DFT results

At the r2SCAN meta-GGA level, ZrTi2Co [#63] shows a shear modulus of 41 GPa and a Young's modulus of 111 GPa.
At the r2SCAN meta-GGA level, Hf2In4Ga [P4/mbm] shows a shear modulus of 56 GPa and a Young's modulus of 138 GPa.
At the r2SCAN meta-GGA level, Hf4NbN4 [#87] shows a shear modulus of 152 GPa and a Young's modulus of 380 GPa.
At the r2SCAN+rVV10 level, L12 Pt3In [#221] shows a shear modulus of 73 GPa and a Young's modulus of 198 GPa.
According to r2SCAN meta-GGA, Mg2HgS3 [#43] has a shear modulus of 19 GPa and a Young's modulus of 51 GPa.
At the r2SCAN meta-GGA level, YSc2S4 [Cmcm] shows a shear modulus of 48 GPa and a Young's modulus of 121 GPa.
At the r2SCAN+rVV10 level, BaMg11Hg [C2/m] shows a shear modulus of 26 GPa and a Young's modulus of 62 GPa.
According to r2SCAN+rVV10, LiNbF6 [R-3] has a shear modulus of 23 GPa and a Young's modulus of 51 GPa.
According to r2SCAN+rVV10, AsPO4 [Pnma] has a shear modulus of 27 GPa and a Young's modulus of 67 GPa.
At the r2SCAN meta-GGA level, Cu48AlSn15 [Fmm2] shows a shear modulus of 47 GPa and a Young's modulus of 125 GPa.
According to r2SCAN meta-GGA, TiRu3O8 [Immm] has a shear modulus of 102 GPa and a Young's modulus of 269 GPa.
At the r2SCAN meta-GGA level, Sr4Sn11IrO16 [#1] shows a shear modulus of 20 GPa and a Young's modulus of 52 GPa.
At the r2SCAN meta-GGA level, LiAg5Cd4 [P-1] shows a shear modulus of 23 GPa and a Young's modulus of 63 GPa.
According to r2SCAN+U, Ba2V2O7 [P-1] has a shear modulus of 21 GPa and a Young's modulus of 56 GPa.
According to r2SCAN+rVV10, In8As7P [#216] has a shear modulus of 29 GPa and a Young's modulus of 76 GPa.
According to r2SCAN+rVV10, Mg2In2Te5 [#5] has a shear modulus of 13 GPa and a Young's modulus of 34 GPa.